First-principles data

dmpd adsorbed on Ru(0001), dmpd: 2,4-dimethylpentadienyl by rev-vdW-DF2 => Bader charge on the adsorbate (net) -0.61 e, work-function difference between the surface with and without the adsorbate, one adsorbate per 1.02 nm² -1.23 eV, maximum harmonic vibrational wavenumber of the adsorbate 3048 cm-1
CO₂ adsorbed on Mo(110) with an O precoverage of 6.2 nm⁻², lateral cell area: 1.12 nm² by rev-vdW-DF2 => Bader charge on the adsorbate (net) -1.18 e, work function shift upon adsorption 0.40 eV, maximum harmonic vibrational wavenumber of the adsorbate 1340 cm-1